Simulation summary

YCo3Al2 [P6/mmm]
functional: r2SCAN+SOC
magnetic anisotropy constant: -0.32 MJ/m³
magnetic anisotropy energy: -0.058 meV per magnetic atom

rhombohedral Sr$_{6}$YFe(BO$_{3}$)$_{6}$ [R$\bar{3}$, #148]
functional: r2SCAN+SOC
magnetic anisotropy constant: 0.013 MJ/m³
magnetic anisotropy energy: 0.033 meV per magnetic atom

monoclinic Ti$_{6}$CoNi$_{5}$ [C2/m, #12]
functional: r2SCAN+SOC
magnetic anisotropy constant: 0.025 MJ/m³
magnetic anisotropy energy: 0.025 meV per magnetic atom

orthorhombic VNi$_{3}$Pd$_{2}$ [Cmmm, #65]
functional: r2SCAN+SOC
magnetic anisotropy constant: 0.011 MJ/m³
magnetic anisotropy energy: 0.0049 meV per magnetic atom

monoclinic SrVF$_{4}$ [C2/c, #15]
functional: r2SCAN+SOC
magnetic anisotropy constant: 0.0053 MJ/m³
magnetic anisotropy energy: 0.0029 meV per magnetic atom

tetragonal Co$_{2}$AgZn$_{9}$ [P4/mmm, #123]
functional: r2SCAN+SOC
magnetic anisotropy constant: 0.26 MJ/m³
magnetic anisotropy energy: 0.13 meV per magnetic atom

tetragonal CrRh$_{5}$Pd$_{2}$ [I4/mmm, #139]
functional: r2SCAN+SOC
magnetic anisotropy constant: -0.19 MJ/m³
magnetic anisotropy energy: -0.13 meV per magnetic atom

orthorhombic CrGeON [Pmc2$_{1}$, #26]
functional: r2SCAN+SOC
magnetic anisotropy constant: 0.021 MJ/m³
magnetic anisotropy energy: 0.0070 meV per magnetic atom

ScZrFeCo [F-43m]
functional: r2SCAN+SOC
magnetic anisotropy constant: 0.025 MJ/m³
magnetic anisotropy energy: 0.0049 meV per magnetic atom

monoclinic MnTiSe$_{3}$ [C2/m, #12]
functional: r2SCAN+SOC
magnetic anisotropy constant: 0.14 MJ/m³
magnetic anisotropy energy: 0.094 meV per magnetic atom

hexagonal Ta$_{2}$Fe$_{3}$Ru [P6$_{3}$/mmc, #194]
functional: r2SCAN+SOC
magnetic anisotropy constant: -7.18 MJ/m³
magnetic anisotropy energy: -1.2 meV per magnetic atom

La2Co3NiP4 [P-4m2]
functional: r2SCAN+SOC
magnetic anisotropy constant: -0.14 MJ/m³
magnetic anisotropy energy: -0.13 meV per magnetic atom